one Co atom on free-standing monolayer 1T-PtS2 with two S vacancies, one in each face and as close as they can be by rev-vdW-DF2 on r2SCAN+rVV10 geometries (remark: the same calculation in r2SCAN+rVV10 missed its lab check; the empty opening is metastable; a lower state that displaces an atom of the sheet isn't counted) => maximum binding energy over all sites, relative to the free atom (positive = bound) 4.07 eV, energy relative to an adatom on the pristine sheet at its deepest site -1.70 eV
a-InGaZnO$_4$ model prepared by cooling at 3 K/ps, H atom (of a hydroxyl; nearest O at 0.974 and 2.02 Å; its O has Ga at 1.88 Å (which has 4 O), Zn at 2.09 Å (4 O), Zn at 2.39 Å (4 O)) at interstitial H (charge +1; as a hydroxyl; nearest metals Zn at 2.6 Å, Ga at 2.6 Å, Zn at 2.7 Å, In at 2.8 Å and In at 3.2 Å) by DFT-r2SCAN (remark: such values missed their lab check, which had only other elements; a learned potential made the glass; includes a lasting rearrangement of the glass) => C_Q (e²qQ/h) of ²H 0.270 MHz, asymmetry η$_Q$ of the quadrupole coupling tensor 0.02
gas-phase dissociative electron attachment e⁻ + HfEt(NMe2) → HfEt + NMe2⁻ by CCSD(T)//ωB97X-D3(BJ) (remark: not checked against measurements; the spin-orbit correction may lower a closed shell slightly too much) => thermochemical onset at 0 K 3.62 eV
freestanding 6-cation-layer (-201) slab cleaved from bulk C2/m β-Ga$_2$O$_3$, indices based on a 12.2 × 3.0 × 5.8 Å unit cell, 2×1 supercell, coverage of 4 HF per 45 Å² on each side by one-shot HSE06 on r2SCAN+rVV10 orbitals and geometries (remark: not checked against measurements) => surface energy σ (mean of both faces, relative to the crystal and free HF at 0 K) -0.81 J m-2, energy relative to the bulk β (C2/m) phase and free HF at 0 K -188.4 meV per cation, adsorption energy per HF relative to the bare film (negative if favorable) -1.227 eV